DFT results

## InCr4CoSe8 [#119], substitutional P on the Se site (P_{Se}) (next to 3 Cr and 1 In), 1-in-16 replacement
HSE06 results
substitution energy: 0.49 eV

## Ti2Ni3Si4 [#14], substitutional Hf on the Ti site (Hf_{Ti}), 1-in-8 replacement
SevenNet-l3i5 (machine-learned potential) results
substitution energy: -0.17 eV

## HfSnPtS6, substitutional Sb on the Pt site (Sb_{Pt}) in a sheet, 1-in-4 replacement
r²SCAN results
substitution energy: 0.92 eV

## AgBi2S3F [P21/m], As substituting for S (6-fold site), 1 in 12
vdW-DF3-opt2 results
substitution energy: 1.53 eV

## Hf3Cu2Zn3 [#189], substitutional Fe on the Cu site (Fe_{Cu}), 1-in-6 replacement
PBEsol results
substitution energy: -0.72 eV

## Y4Ag [#87], substitutional Au on the Ag site (Au_{Ag}), 1-in-5 replacement
rev-vdW-DF2 results
remark: doubtful: it includes the strain energy of another functional's geometry
substitution energy: -1.21 eV

## PbSi5Ge6 [P3m1], P substituting for Ge (site 2 of 6), 1 in 18
HSE06 results
remark: doubtful: it includes the strain energy of another functional's geometry
substitution energy: -0.20 eV

## D024 TiPd3 [#194], substitutional Sr on the Ti site (Sr_{Ti}) (site 2 of 2), 1-in-12 replacement
PET-OMat-S (machine-learned potential) results
substitution energy: 1.16 eV

## TaIrCo4 [#216], substitutional Rh on the Co site (Rh_{Co}), 1-in-16 replacement
r²SCAN results
remark: doubtful
substitution energy: 0.37 eV

## MnGaGe [#129], substitutional Li on the Ga site (Li_{Ga}), 1-in-8 replacement
PBEsol results
substitution energy: -0.22 eV

## GaAl4P2As3 [#8], substitutional Zn on the Al site (Zn_{Al}) (site 3 of 4), 1-in-12 replacement
r²SCAN results
substitution energy: 1.52 eV

## RuNiCu2Al4 [#38], substitutional Cd on the Al site (Cd_{Al}) (site 1 of 2), 1-in-16 replacement
r²SCAN results
substitution energy: 1.53 eV

## perovskite-type cadmium metagermanate, substitutional Bi on the Ge site (Bi_{Ge}), 1-in-8 replacement
PET-OMat-S (machine-learned potential) results
substitution energy: 2.40 eV

## ZrTiTa2Si8 [Pmm2], Hf substituting for Ta (site 2 of 2), 1 in 8
r2SCAN-L results
remark: doubtful: it includes the strain energy of another functional's geometry
substitution energy: -0.86 eV

## Y2Pd4ZnSi3 [#115], substitutional Cd on the Zn site (Cd_{Zn}), 1-in-4 replacement
r²SCAN results
substitution energy: 0.77 eV

## K4Zr5O12 [#164], substitutional Cs on the K site (Cs_{K}) (site 2 of 2), 1-in-8 replacement
WC results
remark: doubtful: it includes the strain energy of another functional's geometry
substitution energy: 0.37 eV

## Sc5CoZn4 [#123], substitutional Hg on the Zn site (Hg_{Zn}) (8-fold site), 1-in-16 replacement
PET-OMat-S (machine-learned potential) results
substitution energy: -0.04 eV

## alpha-magnesium sesquicarbide, substitutional Y on the Mg site (Y_{Mg}), 1-in-16 replacement
optPBE-vdW results
substitution energy: 0.10 eV

## Zn2GeSiP4 [I-4], Sn substituting for Si, 1 in 4
PBEsol results
substitution energy: 0.71 eV

## KHgTlTe [F-43m], As substituting for Te, 1 in 8
r²SCAN results
substitution energy: 2.20 eV

## Zr3Pd2Al [#123], substitutional Ta on the Zr site (Ta_{Zr}) (next to 4 Al, 4 Pd and 4 Zr), 1-in-12 replacement
MACE-MPA-0 (machine-learned potential) results
substitution energy: 0.80 eV

## Ag2Ga2SeTe3 [#5], substitutional P on the Te site (P_{Te}) (site 2 of 2), 1-in-12 replacement
PBEsol results
substitution energy: 0.74 eV

## RbGaCr2O8 [#12], substitutional Ca on the Rb site (Ca_{Rb}), 1-in-4 replacement
PBEsol results
substitution energy: -1.50 eV

## MgHgSn2P4 [I-4], Se substituting for P, 1 in 16
optB88-vdW results
remark: doubtful: it includes the strain energy of another functional's geometry
substitution energy: -0.09 eV

## Ni5O8 [#166], substitutional F on the O site (F_{O}) (3-fold site), 1-in-16 replacement
r²SCAN results
remark: doubtful: it includes the strain energy of another functional's geometry
substitution energy: -1.35 eV

## HfZrCN [P3m1], W substituting for Hf (next to 6 C), 1 in 8
r2SCAN+SOC results
remark: doubtful: it includes the strain energy of another functional's geometry
substitution energy: 1.75 eV

## Y3Ag2Al7 [C2/m], Sn substituting for Al (6-fold site), 1 in 21
LDA results
remark: doubtful: it includes the strain energy of another functional's geometry
substitution energy: 0.35 eV

## LaAuS2 [#12], substitutional Hf on the La site (Hf_{La}), 1-in-9 replacement
PET-OMat-S+D3(BJ) (machine-learned potential) results
substitution energy: 1.79 eV

## ZnTe [P6422], Cr substituting for Zn, 1 in 12
HSE06 results
remark: doubtful: it includes the strain energy of another functional's geometry
substitution energy: 0.36 eV

## Cs2SrCdAs2 [#115], substitutional P on the As site (P_{As}), 1-in-16 replacement
SevenNet-l3i5 (machine-learned potential) results
remark: doubtful: it relaxed to a cell whose proportions differ from the given one's by over 8%
substitution energy: 0.27 eV

## Ba3Fe2AlO9 [#164], substitutional Sr on the Ba site (Sr_{Ba}) (site 2 of 2), 1-in-9 replacement
SCAN+rVV10 results
remark: doubtful: it includes the strain energy of another functional's geometry
substitution energy: -0.51 eV

## RhAu7 [#225], substitutional Ag on the Au site (Ag_{Au}) (next to 12 Au), 1-in-28 replacement
PET-MAD-S 1.6 (machine-learned potential) results
substitution energy: -0.17 eV